| crystal | symmetry | expt. | theory | result |
|---|---|---|---|---|
| orthorhombic NH4BF4 | - | - | HSE06 | computed minimum direct band gap 10.15 eV |
| Ba2Pb | #62 | - | HSE06 | computed minimum direct band gap 0.38 eV |
| K3TlF4 | #221 | - | HSE06 | computed minimum direct band gap 5.23 eV; calculated density 4.06 g/cm3; signed distance to the hull of all other phases (positive above) 19 meV/atom |
| Cs3Tl(TeO3)2 | Cm | - | HSE06 | computed minimum direct band gap 3.33 eV; calculated density 5.11 g/cm3; signed distance to the hull of all other phases (positive above) 20 meV/atom |
| RbMo2SbO8 | #15 | - | r2SCAN+rVV10 | computed minimum direct band gap 3.21 eV |
| chalcopyrite CuBTe2 | - | - | r2SCAN+rVV10 | computed minimum direct band gap 1.36 eV |
| Sc2MoN4 | #227 | - | HSE06 | computed minimum direct band gap 1.69 eV |
| 1T-PtS2 | P-3m1 | - | r2SCAN+rVV10 | computed minimum direct band gap 1.03 eV |
| SrMg2In2N4 | Cm | - | HSE06 | computed minimum direct band gap 1.68 eV |
| ZnZrO3 | #161 | - | r2SCAN | computed minimum direct band gap 4.38 eV |
| Cs4MgBr6 | #140 | - | r2SCAN | computed minimum direct band gap 4.53 eV |
| K2ZnSnSe4 | I-42m | - | HSE06 | computed minimum direct band gap 2.80 eV |
| Al2S3 | Cc | Al2S3 (P61): band gap = 4.1 eV; Al2S3 (wurtzite): density = 2550 kg/m³ | HSE06+D3 | computed minimum direct band gap 4.02 eV; calculated density 2.42 g/cm3 |
| CsNb2HO5 | P41 | - | HSE06 | computed minimum direct band gap 3.95 eV |
| BaCaNH | #160 | - | PBE0 | computed minimum direct band gap 3.54 eV; calculated density 4.07 g/cm3 |
| BeGa2I4 | P1 | - | r2SCAN+rVV10 | computed minimum direct band gap 2.65 eV |
| Rb3Ga5Al4 | I-4m2 | - | HSE06 | computed minimum direct band gap 0.55 eV |
| Ca2AlNbO6 | #148 | - | HSE06 | computed minimum direct band gap 5.16 eV |
| CsIClF | R3m | - | HSE06 | computed minimum direct band gap 3.93 eV |
| PbCuSeF | #129 | - | r2SCAN+rVV10 | computed minimum direct band gap 1.42 eV |
| GeSbAs | Pnma | - | HSE06 | computed minimum direct band gap 0.46 eV |
| CsHfF5 | #8 | - | r2SCAN | computed minimum direct band gap 6.52 eV |
| In2AsP3O12 | #173 | - | HSE06 | computed minimum direct band gap 5.53 eV |
| Bi4AlB11S24 | #1 | - | HSE06 | computed minimum direct band gap 3.02 eV; computed E_g^SOC 2.51 eV |